Calculated properties

orthorhombic YNiAl4 (Cmcm) was studied in r2SCAN, where its 300 K resistivity of 8-nm-wide square nanowires calculated with the r²SCAN functional equals 23.3 uOhm cm.

Within r2SCAN, rhombohedral LuThAsS (R3m) is found to have a 300 K resistivity of 8-nm-wide square nanowires calculated with the r²SCAN functional of 57.3 uOhm cm.

Within r2SCAN, Pd2CuZn (Fm-3m) is found to have a 300 K resistivity of 8-nm-wide square nanowires calculated with the r²SCAN functional of 32.2 uOhm cm.

tetragonal CaRhGeH (P4/nmm) was studied in r2SCAN, where its 300 K resistivity of 8-nm-wide square nanowires calculated with the r²SCAN functional equals 36.6 uOhm cm.

L12 LuAl3 (Pm-3m) was studied in r2SCAN, where its 300 K resistivity of 8-nm-wide square nanowires calculated with the r²SCAN functional equals 26.4 uOhm cm.

Within r2SCAN, hexagonal BaPtC3 (P6/mmm) is found to have a 300 K resistivity of 8-nm-wide square nanowires calculated with the r²SCAN functional of 15.8 uOhm cm.

Within r2SCAN, tetragonal Mg2Cu2GeSi (P4/nmm) is found to have a 300 K resistivity of 8-nm-wide square nanowires calculated with the r²SCAN functional of 18.7 uOhm cm.

YCu2In (P63/mmc) was studied in r2SCAN, where its 300 K resistivity of 8-nm-wide square nanowires calculated with the r²SCAN functional equals 36.9 uOhm cm.

Within r2SCAN, tetragonal PrCu2Si2 (I4/mmm) is found to have a 300 K resistivity of 8-nm-wide square nanowires calculated with the r²SCAN functional of 28.0 uOhm cm.

rhombohedral CaTaN2 (R-3m) was studied in r2SCAN, where its 300 K resistivity of 8-nm-wide square nanowires calculated with the r²SCAN functional equals 63.6 uOhm cm.

Within r2SCAN, tetragonal BaZnAl2Si (I4mm) is found to have a 300 K resistivity of 8-nm-wide square nanowires calculated with the r²SCAN functional of 52.0 uOhm cm.

hexagonal AcTiSi3 (P63/mmc) was studied in r2SCAN, where its 300 K resistivity of 8-nm-wide square nanowires calculated with the r²SCAN functional equals 62.5 uOhm cm.

hexagonal Pt3HgGa2 (P6/mmm) was studied in r2SCAN, where its 300 K resistivity of 8-nm-wide square nanowires calculated with the r²SCAN functional equals 10.4 uOhm cm.

cubic Sc3SnN (Pm-3m) was studied in r2SCAN, where its 300 K resistivity of 8-nm-wide square nanowires calculated with the r²SCAN functional equals 53.8 uOhm cm.

B2 PdCu (Pm-3m) was studied in r2SCAN, where its 300 K resistivity of 8-nm-wide square nanowires calculated with the r²SCAN functional equals 21.6 uOhm cm.

Within r2SCAN, tetragonal SrRhSi (P4/nmm) is found to have a 300 K resistivity of 8-nm-wide square nanowires calculated with the r²SCAN functional of 30.7 uOhm cm.